crystal  case  theory  remark  result
Hf0.5Zr0.5O2 (Pca2₁)  (001) film, biaxial strain ε = +1%, one quasi-random cation arrangement in a Hf16Zr16O64 cell  r2SCAN+rVV10  -  average volume per cation 33.96 Å3; mean polar displacement of the anions from their fluorite sites 0.278 Å; mean of the two in-plane normal stresses (positive in tension) 4.5 GPa
P6_3mc ZnO  (0001) film, εxx = εyy = 0%, lowest unconstrained switching pathway found, 48 f.u. switched  r2SCAN+rVV10  -  saddle-point volume per cation site 23.77 Å3; (c/a)_TS 1.636; calculated band gap (at the transition state) 1.2 eV
planar-constrained hexagonal h-Al0.75Sc0.25N with 16.7% of the cations replaced by Ga  Al28Sc12Ga8N48 SQS supercell, one configuration, coherent with wurtzite (0001) at -1% biaxial strain  r2SCAN+rVV10  -  average volume per cation 20.43 Å3; c/a axial ratio 1.446; mean of the two in-plane normal stresses (positive in tension) -33.7 GPa
Yb-doped wurtzite GaN with Yb on 33.3% of cation sites  fully relaxed, one Ga32Yb16N48 SQS, uniform switching through the layered hexagonal (P6_3/mmc) structure  r2SCAN+rVV10  4f levels left out  saddle-point volume per cation site 25.21 Å3; (c/a)_TS 1.341; calculated band gap (at the transition state) 1.5 eV
non-polar orthorhombic HfO2 (space group Pbcn) doped with 6.25 cat.% Yb and charge-balanced by oxygen vacancies on 1.56% of oxygen sites  fully relaxed, single Hf30Yb2O63 SQS  r2SCAN+rVV10  -  average volume per cation 36.16 Å3
Pca2_1 ZrO2:(Gd,Ti) with 6.25% Gd and 3.12% Ti on the cation sublattice and 1.56% charge-compensating V_O on the O sublattice  fully relaxed, one Zr29Gd2TiO63 SQS, uniform switching through the tetragonal P4_2/nmc structure  r2SCAN+rVV10  4f levels left out  saddle-point volume per cation site 34.19 Å3; calculated band gap (at the transition state) 3.2 eV
polar orthorhombic (Pca21) Hf0.5Zr0.5O2 with Gd on 6.25% of the cation sites and compensating vacancies on 1.56% of the O sites  polar-phase (111) in-plane lattice, ε∥ = +2%, this phase in its lowest-energy epitaxial orientation, single quasirandom Hf15Zr15Gd2O63 supercell  r2SCAN+rVV10  -  average volume per cation 34.69 Å3; mean of the two in-plane normal stresses (positive in tension) 6.3 GPa
m-phase HfO2 (P21/c) containing aluminum at 6.25% and tantalum at 6.25% of all cations  polar-phase (001) in-plane lattice, ε∥ = 0%, this phase in its lowest-energy epitaxial orientation, single quasirandom Hf28Al2Ta2O64 supercell  r2SCAN+rVV10  -  average volume per cation 33.64 Å3; mean of the two in-plane normal stresses (positive in tension) 1.1 GPa